crystal; space group; system; functional; remark; result
α-cristobalite SiO2(101) with 4.9 single silanols per nm²; -; "band of the antisymmetric Hf-N stretch of N bonded to two C and Hf (mixed with the rock of CH3 bonded to N; bend of OH bonded to Hf and Si; one mode per cell) at the reacting site after the step B-O-H* + Hf(NMe2)4 → B-O-Hf(NMe2)3* + HNMe2 (earlier: BCl3 binds at O-H and loses Cl as HCl, then H2O replaces the grafted group's Cl with OH, releasing HCl (twice)), 1.6 nm² cell"; rev-vdW-DF2; "such values missed their lab check in r2SCAN+rVV10; the product may have lower forms"; harmonic wavenumber 522 cm-1
clean (0001) surface of ruthenium; -; band of the scissor of CH2 bonded to C and three Ru (one mode per cell) at the reacting site before the step ZnEt* → Zn* + Et* (earlier: ZnEt2 dissociates at its bond to Et), 1.0 nm² surface cell; r2SCAN+rVV10; such values missed their lab check in r2SCAN+rVV10; "harmonic wavenumber 1189 cm-1; harmonic wavenumber with D in place of H 834 cm-1"
β-Si3N4(0001) with 6.0 NH2 and 6.0 NH per nm²; -; band of the Ru-C stretch of CH bonded to two C and Ru (2 modes per cell) at the reacting site after the step N-H* + RuCp2 → N-Ru(C5H5)* + CpH, 1.5 nm² cell; DFT (PBEsol); "such values missed their lab check in r2SCAN+rVV10; the product may have lower forms; less sure, as it couples to atoms that were held"; harmonic wavenumber (intensity-weighted mean) 457 cm-1
germanium (100)-(2×1) surface with one SH group and one hydrogen atom per dimer and the groups lined up on one side of the row; -; band of the bend of GeH bonded to three Ge (2 modes per cell) at the reacting site before the step S-H* + MoO2Cl2 → S-MoO2Cl* + HCl, 1.3 nm² surface cell; rev-vdW-DF2; -; harmonic wavenumber (intensity-weighted mean) 513 cm-1
Si(111) slab bearing a single chemisorbed OH on every top-layer atom; -; "band of the torsion of OH bonded to Si (the higher in wavenumber of 2 such; one mode per cell) at the reacting site after the step O-H* + MoO2Cl2 → O-MoO2Cl* + HCl, 1.2 nm² surface cell"; rev-vdW-DF2; "an idealized termination; the product may have lower forms"; harmonic wavenumber 517 cm-1
bare Mo(110); -; band of the symmetric C-H stretch of CH3 bonded to In (one mode per cell) at the reacting site after the step InMe3 → InMe2* + Me*, 1.1 nm² cell; r2SCAN+rVV10; "such values missed their lab check in r2SCAN+rVV10; the product may have lower forms"; "harmonic wavenumber 3027 cm-1; anharmonic wavenumber (Morse estimate) 2898 cm-1; harmonic wavenumber with D in place of H 2167 cm-1"
HfO2; Pca21; Al on Hf's site next to interstitial H, charge 0, C1 symmetry, local vibrational mode: the highest of 2, mainly a stretch of O-H; r2SCAN meta-GGA; rough, as the stretch pulls hard on its neighbours; "harmonic wavenumber 3455 cm-1; harmonic wavenumber (D in place of the defect's H) 2512 cm-1; harmonic wavenumber (¹⁸O in place of ¹⁶O at an O 0.98 Å from the defect's H) 3444 cm-1"
GaN; -; Be in an interstitial position, charge +2, C3v symmetry, local vibrational mode: the highest of 3, 2-fold degenerate; PBEsol at r2SCAN's lattice; -; harmonic wavenumber 812 cm-1